Calculated properties

Q: What does r2SCAN ΔSCF give for the Mg–vacancy complex (Mg_B–V_N) in cubic BN (space group F-43m, no. 216) (charge +2, atom: B with 3 N at 1.46 Å, 1.9 Å from the defect) (remark: such values missed their lab check, which had only other elements)?
A: The B 1s BE shift due to initial-state effects, relative to the perfect lattice is 2.13 eV.

Task: estimate the G0W0@ωB97X-D3(BJ)//ωB97X-D3(BJ) result for gaseous As(NCO)3 (name: tris(isocyanato)arsine).
Answer: BE of occupied level 1 (levels counted from the highest, degeneracies grouped) 10.8 eV, BE of occupied level 2 (levels counted from the highest, degeneracies grouped) 11.3 eV, BE of occupied level 3 (levels counted from the highest, degeneracies grouped) 11.7 eV, BE of occupied level 4 (levels counted from the highest, degeneracies grouped) 12.1 eV, BE of occupied level 5 (levels counted from the highest, degeneracies grouped) 12.4 eV and BE of occupied level 6 (levels counted from the highest, degeneracies grouped) 12.7 eV

Q: What does optB88-vdW//rev-vdW-DF2 give for the dissociation step CH(a) → C(a) + H(a) on Ir(111) with a pre-existing adlayer of 9.7 O atoms per nm² (1.03 nm² cell) (remark: the same calculation in rev-vdW-DF2 missed its lab check on clean surfaces' barriers; the barrier may be too high, as the path starts above the reactants' lowest state; the layer rearranges into a higher form than its reference, and a lower one may exist; the search may have missed a lower arrangement of the layer)?
A: The ΔΔE_TS (covered − clean, each vs. gas phase) is 1.67 eV.

Task: estimate the r²SCAN result for orthorhombic Rh2Si (space group Pnma, no. 62) (Co2Si-type structure, axes b < a < c, in shear on (010) along [001], other stresses relaxed).
Answer: normal strain εn across the shear plane at γ = 1.4% 0.0 %, normal strain εn across the shear plane at γ = 3.5% 0.1 %, normal strain εn across the shear plane at γ = 7% 0.5 %, normal strain εn across the shear plane at γ = 10.5% 1.0 %, normal strain εn across the shear plane at γ = 12.2% 1.1 % and normal strain εn across the shear plane at γ = 14% 1.0 %